Calculated properties

Within HSE12s, Bi5GaBa2 (No. 107) is found to have a D(E) averaged from about 0.4 eV below to about 0.4 eV above E_F of 0.456 states/eV per atom.
Within PET-OMat-S (machine-learned potential), a vanadium-on-Cd substitution in chalcopyrite CdSiP2 (1 of 10 replaced) is found to have an energy of substitution of 0.76 eV.
Within TPSS, a La-on-Y substitution in Al2Pd4YCa (No. 187) (1 of 4 replaced) is found to have a D(E) averaged from about 0.4 eV below to about 0.4 eV above E_F of 0.510 states/eV per atom.
Cu2Ag7 (No. 2) was studied in mTASK, where its D(E) averaged from about 0.2 eV below to about 0.2 eV above E_F equals 0.225 states/eV per atom.
Within r2SCAN+SOC, a Pb-on-As substitution in RhLaAsO (No. 129) (1 of 8 replaced) is found to have an energy of substitution of 1.15 eV.
Within HSE06, Zn4Cd2Mg2AsTe7 (No. 8) (middle pair) (remark: doubtful: it includes the strain energy of another functional's geometry) is found to have a pair binding energy (negative = bound) of -0.070 eV.
Within MS-PBEl, a (110) thin film of Al5CuPtCo (around 8 Å in thickness) is found to have a D(E) averaged from about 0.2 eV below to about 0.2 eV above E_F of 0.368 states/eV per atom, a spin polarisation in the vicinity of the Fermi level of -1.91 % and a highest spin moment of any atom of 0.888 μ_B.
Within r2SCAN+SOC, Sc2Rh4Pt2B (I4/mmm) is found to have a D(E) averaged from about 0.4 eV below to about 0.4 eV above E_F of 0.624 states/eV per atom.
Within vdW-DF3-opt2, Ag2MgGeS4 (No. 82) (remark: doubtful) is found to have a hole effective mass (harmonic mean over directions) of 0.671 m_e.
Within GGA-PBEsol, MoTaHf2Si2 (No. 31) is found to have a D(E) averaged from about 0.4 eV below to about 0.4 eV above E_F of 0.296 states/eV per atom, a G_Hill of 115.9 GPa, a modulus of elasticity (Hill average) of 289.2 GPa, a Hill-averaged Poisson ratio of 0.248, a polycrystalline longitudinal sound velocity of 5.491 km s⁻¹ and an isotropic aggregate V_S of 3.180 km s⁻¹.
When Cu0.4Au0.6 (alloy) is measured, the mean surface energy is 0.91 J/m² (1123 K). The (110) surface of Au3Cu2 (I4/mmm) (4.0 Å film) was studied in r²SCAN, where its surface energy equals 1.24 J m⁻².
Within BEEF-vdW, an atomically thin sheet of RhPoBr (No. 12) (2-layer-thick film) is found to have a cleavage energy of 0.20 J m⁻².